DFT results

compound  symmetry  case  method  remark  result
ε-FeSi  P213  In substituting for Fe, 1 in 16  DFT-LDA  doubtful: the moment doesn't fit the electron count, so bands are partly filled on this k-mesh  net spin moment of the cell 1.827 μB; largest spin moment on one atom 0.320 μB
AgNi2GaF8 (silver nickel gallium fluoride)  Cmmm, no. 65  neutral F vacancy (V_F) (2-fold site), 24-atom supercell  HSE06 hybrid DFT  -  calculated gap between filled and empty levels 1.031 eV; net spin moment of the cell 7 μB; largest spin moment on one atom 1.811 μB
VMo3B4 (vanadium molybdenum boride)  Pm, no. 6  -  DFT (PBEsol)  -  volume 9.9 Å³/atom
ThZn4 intermetallic  I4/mmm, no. 139  (100) surface plane, 8.4 Å thick layer  r2SCAN meta-GGA  -  density of states within about 0.2 eV of the Fermi level 0.767 states/eV per atom
MnCo4Ga5 intermetallic  P4/mmm, no. 123  (110) surface plane, 4.0 Å thick layer  HSE06 hybrid DFT  -  magnetic moment 1.08 μB/atom
TiW6 intermetallic  R-3, no. 148  (11-20) surface plane, 11.8 Å thick layer  r2SCAN meta-GGA  -  surface energy 3.74 J/m2
WMoO4  P-6m2  Cr substituting for W, under +2% of biaxial strain in the (0001) plane, 1 in 4  r2SCAN meta-GGA  -  calculated widest gap near the Fermi level 0.350 eV; calculated gap between filled and empty levels 0.350 eV
Ag2In2TeSe3  C2  -  HSE06 hybrid DFT  -  energy of mixing from AgInTe2 and AgInSe2 in the I-42d structure 6.964 meV/atom
Ti7PtC5 (titanium platinum carbide)  R-3m, no. 166  intermediate pair configuration  HSE03  -  density of states within about 0.4 eV of the Fermi level 0.423 states/eV per atom
Cd2HgSe3 (cadmium mercury selenide)  Imm2, no. 44  Li-on-Hg substitution (Li_Hg), 1/5 substitution  SCAN  doubtful: it includes the strain energy of another functional's geometry  substitution energy -1.20 eV
CaZn3Ge2 (calcium zinc germanide)  C2/m, no. 12  (110) surface plane, 7.8 Å thick layer  HSE06 hybrid DFT  doubtful: it includes the strain energy of another functional's geometry  surface energy 0.71 J/m2
low-pressure magnesium boronitride  -  Ru-on-Mg substitution (Ru_Mg) (4-fold site), 1/18 substitution  vdW-DF2  doubtful: it includes the strain energy of another functional's geometry  substitution energy 5.67 eV